B1 PbSe, (001) surface plane, 12.2 Å film
functional: PBE
electron affinity: 3.3 eV
measured: PbSe (Fm-3m): electron affinity 4.2 eV

2H-AuAlO2, (10-10) surface plane, 5.1 Å film
functional: HSE06@PBE
electron affinity: 4.0 eV